Within transition-state theory on optB88-vdW//r2SCAN+rVV10, dichlorobis(cyclopentadienyl)hafnium adsorbed on TiN(111), with a full layer of O in the places of the next N, and H on one O in three (0.93 nm² cell) (remark: not checked against measurements) is found to have a Arrhenius activation energy of molecular desorption (250 °C) of 1.07 eV, a log10 of the rate constant of molecular desorption in s⁻¹ (150 °C) of 5.2, a log10 of the rate constant of molecular desorption in s⁻¹ (250 °C) of 7.7, a log10 of the rate constant of molecular desorption in s⁻¹ (350 °C) of 9.3 and a log10 of the rate constant of molecular desorption in s⁻¹ (450 °C) of 10.5. Within LDA on r2SCAN geometries, 1/3[1̄21̄0](101̄0) slip in CdSe [No. 186] (between atomic planes 2.51 Å apart) (remark: not checked against measurements) is found to have a unstable stacking fault energy (relaxed only along the normal) of 517 mJ/m². gaseous Cl2O⁻ (doublet, much stretched, anion of: dichlorine monoxide) was studied in ωB97X-D3(BJ), where its harmonic wavenumber (mode 1 of 3 in ascending order) equals 131 cm-1, its harmonic wavenumber (mode 2 of 3 in ascending order) equals 258 cm-1 and its harmonic wavenumber (mode 3 of 3 in ascending order) equals 760 cm-1. Within ωB97M-V//r2SCAN+rVV10, the reaction Sn* + 4 F* + H2(g) → Sn vacancy + SnHF3(g) + HF(g) at a top Sn atom (originally bonded to 6 F) on (001) SnF₄ surface (1.65 nm² cell) (remark: r2SCAN+rVV10 missed its lab check on which materials etch) is found to have an overall reaction energy per atom removed of 4.29 eV. The band of the umbrella of CH3 bonded to C (one mode per cell) at the reacting site after the step O-H* + Si(nPr)(OMe)3 → O-Si(nPr)(OMe)2* + MeOH on amorphous SiO₂ with 4.1 OH/nm² (1.5 nm² cell) was studied in PBEsol (remark: not checked against measurements; one small patch, and a learned potential made the glass; the product may have lower forms; rough, from few k-points), where its infrared intensity (per cell, summed over both in-plane directions) equals 1.9 km/mol. indiffusion of atomic carbon at the nickel/silicon-terminated NiSi(111) surface (axes b < a < c, 1.3 C atoms/nm², from its most stable site on the surface to that up to 2.15 Å deep) was studied in RPBE on rescaled rev-vdW-DF2 geometries (remark: not checked against measurements; the saddle leads to a state with a displaced host atom), where its overall barrier (without zero-point energy) equals 1.74 eV. Within r2SCAN, an O atom (bonded to 2 In and 2 Zn; 3.19 Å from the defect) at an O vacancy holding one H (charge -1; as H on metal; the missing O was bonded to 2 In and 2 Zn; nearest metals In at 2.0 Å, Zn at 2.0 Å, In at 2.5 Å, Zn at 2.8 Å and Ga at 3.6 Å) in amorphous InGaZnO₄ (a-InGaZnO₄) (remark: not checked against measurements; a learned potential made the glass; it may ionize in a larger cell; metals trap two of the electrons, and in HSE06 such forms are almost never as stable as charge +1; without the cell's charged background, about 0.2 eV higher per unit of positive charge; with the core hole its sign may differ) is found to have an initial-state O 1s binding-energy shift (relative to its element's mean in the defect-free film) of -0.24 eV and an initial-state O 1s binding-energy shift (relative to the same atom without the defect) of 0.14 eV. Within transition-state theory on HSE06//r2SCAN+rVV10 with r2SCAN+rVV10's prefactor, an isolated Rh adatom on H-passivated Si(111) with one H per top-layer Si atom (remark: the same calculation in r2SCAN+rVV10 missed its lab check on barriers; it lies within the top layers, so is no ordinary adatom; may depend on the cell and k-mesh) is found to have a rate per path of hopping in the easiest direction (25 °C) of 0.0032 s⁻¹, a rate per path of hopping in the easiest direction (100 °C) of 3.6 s⁻¹, a rate per path of hopping in the easiest direction (250 °C) of 11000 s⁻¹ and a rate per path of hopping in the easiest direction (400 °C) of 900000 s⁻¹. adsorbed SiFI₃ on the Si-terminated (011) facet of PtSi (axes chosen so that b < a < c) was studied in rev-vdW-DF2 (remark: this method missed its lab check; a pose with a barely broken bond is lower; some starts fell apart, so it may be short-lived), where its adsorption energy (negative if bound) equals -0.64 eV and its formation energy (against HF(g), SiH4(g), HI(g) and H2(g)) equals -3.80 eV. Na interstitial at the (111) CTB in InAs [No. 216] (a rotation twin, charge +1) was studied in HSE06 on r2SCAN geometries (remark: not checked against measurements), where its segregation energy (on the lowest site in the fault, negative if bound, from the side of the polar fault on which the guest's energy is lower) equals -0.259 eV. the reaction CH₃C(O)OOH + Ge(SiH₃)₃(SiH₂OH) → CH₃COOH + Ge(SiH₃)₃(OSiH₂OH) in aqueous solution (undissociated molecules at 1 mol/L in pure water, no explicit solvent) was studied in PBE0-D3(BJ)/SMD//B3LYP-D4 (remark: checked against only a few measurements), where its Gibbs energy of reaction at 25 °C equals -411.6 kJ/mol. Substitutional Zn on the B site in BN [No. 216] (charge +1, 2 unpaired electrons, no free-carrier scattering, 1e20 defects/cm³, 300 K, relaxation-time approximation) was studied in HSE06 (partly with r2SCAN force constants) + T-matrix and Boltzmann transport (remark: the same calculation in r2SCAN missed its lab check on dopants that give free carriers; the defect's scattering is probably a little low; leaves out scattering by the defect's spin or reorientation; rough, as its spin state depends on the k-points), where its phonon frequency (below which 50% of the heat is carried) equals 11 THz and its phonon mean free path (below which 50% of the heat is carried) equals 90 nm. Within HSE06 (relaxed in HSE06), N on O's site in amorphous In-Ga oxide (In:Ga = 3:1) (remark: a learned potential made the glass; not checked against measurements, and a related check on crystals missed; the sites that gave a value needn't be typical) is found to have a standard deviation over sites of the reaction energy of filling the O vacancy (from ½N2, charge 0 when empty and -1 when filled, Fermi level at the conduction band minimum) of 0.43 eV. Within rev-vdW-DF2, adsorbed Ti[CH₃CH(CH₃)O]3 on the aluminum-terminated (110) surface of Al₃Ti is found to have a net Bader charge on the adsorbate of -0.66 e, a work function change on adsorption (one adsorbate per 1.87 nm²) of -0.89 eV and a highest harmonic wavenumber of the adsorbate of 3019 cm-1. Within r2SCAN, La₆Ge₃I₅ [No. 12] (r2SCAN structure, axes b < c < a) (remark: without dispersion, so weakly bound layers or chains may lie too far apart) is found to have a mean Fermi velocity of 4.31 ×10⁵ m/s. Within r2SCAN on r2SCAN+rVV10 geometries, an O atom (in C5O5W; bonded to C; one of 3 alike) of reacted W(CO)6 (split into C5O5W (on Ru) and CO (on Ru)) on bare Ru(0001) (coverage 0.99 per nm²) (remark: other products may be lower) is found to have a Bader charge of O (ground state) of -1.13 e, a Bader charge of O (with the core hole, counting its charge) of -0.73 e, an adsorbate's gain of Bader electrons with the core hole (which overstates the charge transfer) of 0.88 and a range of the initial-state O 1s shifts over the like atoms (highest less lowest) of 0.31 eV. Within DD-r2SCAN, interstitial H in monoclinic HfO2 [P21/c] (net spin 0 μB at charge +1 and 1 μB at charge 0, in a metastable form at charge 0) (remark: one charge is never the lowest (negative U); from an extrapolated curve; such barriers missed their lab check, and real ones can be far lower) is found to have a classical capture barrier from the configuration-coordinate curves (electron capture at charge +1) of 0.03 eV and a Marcus capture barrier (electron capture at charge +1) of 0.04 eV. The reaction N-H* + Hf(MeCp)2Me(OMe) → N-Hf(MeCp)2Me* + MeOH (Hf(MeCp)2Me(OMe) = methoxo(methyl)bis(methylcyclopentadienyl)hafnium) at a full inhibitor layer of acetic acid (bound by AcOH + NH2* → C2H3O2* + NH3; 4.3 per nm²) on amorphous Si3N4 with 4.3 NH2 and 4.3 NH per nm² (1.16 nm² cell) was studied in r2SCAN+rVV10 (remark: a spectator ligand has slipped on or left its metal; one patch of a glass that a learned potential made; the slab has a lower form), where its Bader charge of the reacting N atom at the transition state equals -2.17 e, its Bader charge of the reacting H atom at the transition state equals 0.59 e, its Bader charge of the reacting Hf atom at the transition state equals 2.41 e and its Bader charge of the reacting O atom at the transition state equals -1.23 e. Within rev-vdW-DF2//r2SCAN+rVV10, the reaction Mo(PhEt)2 → C16H19Mo* + H* (by C-H scission; Mo(PhEt)2 = bis(ethylbenzene)molybdenum) at a full inhibitor layer of pyridine (bound by pyridine → C5H4N* + ½ H2; 4.6 per nm²), less one molecule per cell, on clean Mo(110) (1.54 nm² cell) (remark: not checked against measurements; a spectator ligand has slipped on or left its metal) is found to have an activation barrier (from the adsorbed state) of 1.79 eV. The etch step HCl(g) → Cl (on 1 Zn) + H (on 1 O) (HCl splitting its H-Cl bond, starting over Zn and O) on bare wurtzite ZnO(10-10) (1.34 nm² cell) was studied in r2SCAN+rVV10, where its zero-point correction to the reaction energy (from the separated reactants to the product) equals 0.15 eV. the gas-phase dissociative ionization e⁻ + AlH2(NMe2) → AlH(NMe2)⁺ + H + 2 e⁻ was studied in PBE0-D3(BJ)//ωB97X-D3(BJ) (remark: not checked against measurements), where its thermochemical threshold energy at 0 K equals 10.20 eV. electron-impact ion-pair formation from gas-phase Ag(C₂H₄) giving C₂H₄⁺ + Ag⁻ was studied in B2GP-PLYP-D3(BJ)//ωB97X-D3(BJ) (remark: not checked against measurements), where its thermochemical threshold energy at 0 K equals 9.25 eV. Within r2SCAN+rVV10 on rescaled rev-vdW-DF2 geometries, a substitutional W impurity at a lattice site 4.7 Å beneath the (111) surface of Al (remark: the same calculation in rev-vdW-DF2 missed its lab check on pure metals) is found to have a substitution energy (W taken from solid W, Al returned to solid Al) of -0.47 eV. Within r2SCAN, a Zn atom (bonded to 6 O at 2.05 to 2.42 Å) in a-In–Ga–Zn–O with cation ratio In:Ga:Zn = 3:1:2 (defect-free, quenched sample 6) (remark: such values missed their lab check; a learned potential made the glass) is found to have a quadrupole coupling C_Q of ⁶⁷Zn of 12.5 MHz and a field-gradient asymmetry η of 0.44. an isolated pair of neutral Mn and Ba atoms (lowest electronic state found, head-on collision, by centre-of-mass energy) was studied in scalar-relativistic LDA (remark: not checked against measurements), where its distance of closest approach (at 1 eV) equals 1.850 Å, its distance of closest approach (at 3 eV) equals 1.738 Å, its distance of closest approach (at 10 eV) equals 1.550 Å, its distance of closest approach (at 30 eV) equals 1.338 Å, its distance of closest approach (at 100 eV) equals 1.081 Å and its distance of closest approach (at 300 eV) equals 0.856 Å. Within scalar-relativistic r2SCAN, a single gas-phase pair of neutral Sr and Xe atoms (lowest electronic state found, spin-unrestricted) is found to have an expectation value of S² (0.8 Å apart) of 0.00, an expectation value of S² (0.9 Å apart) of 0.00, an expectation value of S² (1 Å apart) of 0.00, an expectation value of S² (1.1 Å apart) of 0.00, an expectation value of S² (1.2 Å apart) of 2.01 and an expectation value of S² (1.3 Å apart) of 1.00. a Si dangling bond (backed by two O and one Si) near the interface of SiO2 on Si(111) (1.4 Å into the amorphous SiO2 from interface 1, total charge 0, reaction: Si• + H2 → Si-H + H) was studied in r2SCAN+rVV10 (remark: one path at one site in one model; the released atom ends up bonded, not free; an end point may not be fully relaxed; more than one step, with one saddle converged; the same calculation in HSE06 missed its lab check), where its forward barrier equals 0.54 eV. Within r2SCAN + T-matrix and Boltzmann transport, substitutional Cu on the In site in InP (charge -2, no free-carrier scattering, 1e20 defects/cm³) (remark: this method missed its lab check on dopants that give free carriers; the defect's scattering is probably a little low; the change in the bonds probably reaches beyond the atoms calculated) is found to have a lattice thermal conductivity at 200 K of 56.9 W/(m K), a lattice thermal conductivity at 400 K of 29.4 W/(m K) and a lattice thermal conductivity at 600 K of 18.7 W/(m K). Substitutional O on the C site in 4H-SiC [No. 186] (4H polytype, hexagonal (h) C site, charge +1, 1 unpaired electron, no free-carrier scattering, 1e20 defects/cm³, averaged over directions) was studied in PBEsol (partly with r2SCAN force constants) + T-matrix and Boltzmann transport (remark: the same calculation in r2SCAN missed its lab check on dopants that give free carriers; the defect's scattering is probably a little low; leaves out scattering by the defect's spin or reorientation; from a small supercell, whose images affect the defect strongly), where its lattice thermal conductivity at 300 K (with only the defect's force-constant change) equals 185 W/(m K). Within transition-state theory on r2SCAN+rVV10, the etch step *NbCl2 + *Cl → NbCl3(g) (the Nb is an adatom, and takes Cl from the terrace) on Nb(110) with 0.8 Cl per nm² on its terrace (1.23 nm² cell) (remark: not checked against measurements; a higher saddle may lie on the way; the products lie above the transition state; the saddle may be that of another motion) is found to have a log10 of the rate constant of crossing the barrier in s⁻¹ (25 °C) of 1.4, a log10 of the rate constant of crossing the barrier in s⁻¹ (250 °C) of 6.1 and a log10 of the rate constant of crossing the barrier in s⁻¹ (600 °C) of 8.6. Within B2GP-PLYP-D3(BJ)//ωB97X-D3(BJ), the gas-phase dissociation EtPO3H2 → CH3CH2PO2OH + H (parent molecule: ethylphosphonic acid) (remark: not checked against measurements) is found to have a bond dissociation energy at 0 K of 4.78 eV. Within rev-vdW-DF2, platinum substituted for one aluminum atom 5.5 Å beneath the aluminum-terminated (110) surface of gamma TiAl (indices of the four-atom cell) is found to have a height of Pt above the clean surface's top atoms of -5.56 Å, a displacement of Pt from the lattice site of 0.02 Å, a distance from Pt to the nearest Al of 2.73 Å, a distance from Pt to the nearest Ti of 2.83 Å, a Bader charge of Pt of -2.62 e and a largest displacement of a host atom of 0.10 Å.